First-principles data

wurtzite GaN (space group P63mc), vacancy of Ga next to interstitial H, charge -1, spin 1/2, about C1 symmetry, nucleus: Ga with 4 N at 1.93 to 1.95 Å, 1.93 Å from the atom with the most spin / r2SCAN on HSE06 geometries / CQ(⁶⁹Ga) 11.2 MHz / net spin within the atom's Voronoi cell -0.006 electrons